PBE0-D3(BJ)//ωB97X-D3(BJ) run on gas-phase dissociative ionization e⁻ + Si(OMe)2(OEt) → Si(OMe)(OEt) + OCH3⁺ (rearranged) + 2 e⁻ (remark: not checked against measurements) finished: thermochemical onset at 0 K = 10.14 eV
r2SCAN meta-GGA run on one added water molecule (whole or as two hydroxyls) in amorphous In-Zn oxide (In:Zn = 1:2), at a site beside a void where it rests at charge 0 as two hydroxyls, with O bonded to Zn at 1.99 Å, Zn at 2.14 Å, In at 2.27 Å, and O bonded to Zn at 2.09 Å, In at 2.17 Å (remark: a learned potential made the glass; not checked against measurements, and a related check on crystals missed; one site in one model; includes a lasting rearrangement of the glass) finished: energy of the dissociated state (two OH groups) relative to the molecular state = -1.16 eV
harmonic transition-state theory on optB88-vdW//rev-vdW-DF2 run on surface dissociation step CH₂CC* + * → CHCC* + H* on Al/Ir-terminated IrAl(110) (remark: the same calculation in rev-vdW-DF2 missed its lab check on barriers) finished: log10 of the forward rate coefficient in s⁻¹ at 200 °C = 1.2, log10 of the forward rate coefficient in s⁻¹ at 300 °C = 3.3, log10 of the forward rate coefficient in s⁻¹ at 400 °C = 4.8, base-10 logarithm of the per-site reverse rate constant in s⁻¹ at 300 °C and unit coverages = 6.7
RPBE//r²SCAN+rVV10 run on F-terminated α-Al₂O₃(0001) (10.2 F/nm²), reaction Al* + 3 F* + 3 SiH4(g) → Al vacancy + AlH3(g) + 3 SiH3F(g) at a top Al atom (originally bonded to 3 F and 3 O), in a rebuilt form of the surface, 1.37 nm² cell (remark: r2SCAN+rVV10 missed its lab check on which materials etch; the starting site has a lower form; the surface has many rebuilt forms, and lower ones may exist) finished: total reaction energy per atom removed = 4.72 eV
r2SCAN meta-GGA run on interstitial H in amorphous InGaZnO4 of low density (4.75 g/cm³) (remark: a learned potential made the glass; not checked against measurements) finished: σ(Em,min) over sites, proton hop to another O, q = +1 = 0.27 eV
LAK on r²SCAN geometries run on a-In–Ga–Zn–O with cation ratio In:Ga:Zn = 2:1:1, H atom (neighbours Zn at 1.66 Å (which has 4 O), In at 1.84 Å (4 O); nearest O at 2.61 and 2.73 Å) at an O vacancy holding two H (charge 0; as two H on metals; the missing O was bonded to 1 In, 1 Ga and 2 Zn; nearest metals In at 1.9 Å, Ga at 2.0 Å, Zn at 2.1 Å, Zn at 2.2 Å and Zn at 3.6 Å) (remark: such values missed their lab check, which had only other elements; a learned potential made the glass) finished: C_Q (e²qQ/h) of ²H = 0.091 MHz, electric field gradient asymmetry parameter = 0.01
r²SCAN+rVV10 run on a free-standing (111) film of 8 cation layers cut from polar orthorhombic (Pca21) ZrO2, polar axis c, with 1 × (OH⁻ added on the positive face and H⁺ added on the negative face) per 46 Å² cell (remark: not checked against measurements) finished: mean metal–ligand bond distance ⟨d⟩ in metal layer 7 numbered from the positive polar face = 2.147 angstrom, mean metal–ligand bond distance ⟨d⟩ in metal layer 8 numbered from the positive polar face = 2.125 angstrom
transition-state theory on HSE06-D3(BJ)//r²SCAN+rVV10 run on β-Si₃N₄(0001), surface coverage 6.0 NH₂ nm⁻² and 6.0 NH nm⁻², reaction Hf-N-H* + BCl3 → Hf-N-BCl2* + HCl (next cycle's ligand exchange; following N-H* + HfCl4 → N-HfCl3* + HCl and then N-HfCl3* + NH3 → N-HfCl2(NH2)* + HCl and then N-HfCl2(NH2)* + NH3 → N-HfCl(NH2)2* + HCl and then N-HfCl(NH2)2* + NH3 → N-Hf(NH2)3* + HCl; the grafted Hf is bonded to one N and two NH2 of the surface), 1.50 nm² cell (remark: r2SCAN+rVV10 missed its lab check on barriers; the products lie above the transition state) finished: log10 k_int (k_int in s⁻¹, from an intermediate) at 100 °C = 3.3, log10 k_int (k_int in s⁻¹, from an intermediate) at 200 °C = 5.6, log10 k_int (k_int in s⁻¹, from an intermediate) at 300 °C = 7.1, log10 k_int (k_int in s⁻¹, from an intermediate) at 400 °C = 8.1